Simulation summary

crystal  symmetry  system  functional  result
monoclinic Sc2Se  C2/m  -  DFT-r2SCAN  ρλ along the worst axis 45.0 ×10⁻¹⁶ Ω m²
triclinic RuMo2Se4  P1  Mössbauer hyperfine parameters of 99Ru  DFT-r2SCAN  average isomer shift relative to Ru metal -0.39 mm/s
Au4Sn2Sb  P21/m  -  DFT-r2SCAN  average volume per atom 22 Å³/atom
monoclinic Ag2Au3Zn4  C2/m  -  DFT-r2SCAN  real permittivity ε′ at 633 nm -15; imaginary permittivity ε″ at 633 nm 4.2
monoclinic Y2Fe2C3  C2/m  -  DFT-r2SCAN  occupation n_4d per Y atom 2.0; occupation n_3d per Fe atom 6.6; barycentre of the filled part of the Fe 3d band referenced to the Fermi energy -3.01 eV; occupation n_2p per C atom 3.3; barycentre of the filled part of the C 2p band referenced to the Fermi energy -3.73 eV
orthorhombic RbZnI3  Cmc21  -  r2SCAN+rVV10  abs(CQ) for Zn 7.86 MHz; highest-frequency Zn NQR line 2.28 MHz
hexagonal LaMgCu  P-62m  -  DFT-r2SCAN  average volume per atom 24 Å³/atom
cubic Rb2CrF6  Fm-3m  -  r2SCAN+U  calculated electronic band gap 1.2 eV
triclinic C14H7Cl2FN2O3  P-1  -  r2SCAN+rVV10  average Bader charge of C 0.46 e; average Bader charge of H 0.11 e; average Bader charge of O -1.17 e; average Bader charge of N -1.28 e; average Bader charge of Cl -0.21 e; average Bader charge of F -0.69 e
orthorhombic Y3MnO7  C2221  -  r2SCAN+U  avg. Bader vol. (Y) 12.2 Å^3; avg. Bader vol. (Mn) 6.9 Å^3; avg. Bader vol. (O) 13.6 Å^3
orthorhombic NaMgIn2Br5  Cmc21  -  r2SCAN+rVV10  average Bader charge of Na 0.86 e; average Bader charge of Mg 1.72 e; average Bader charge of In 0.74 e; average Bader charge of Br -0.81 e
tetragonal La2TiPt4Ga3  P-4m2  -  DFT-r2SCAN  principal component of the electric field gradient at the lanthanum site 6.50 ×10²¹ V/m²; EFG asymmetry parameter η at the La site 0.37; abs(CQ) for La 32.4 MHz; highest-frequency La NQR line 6.84 MHz; principal component of the electric field gradient at the titanium site 0.97 ×10²¹ V/m²; EFG asymmetry parameter η at the Ti site 0.00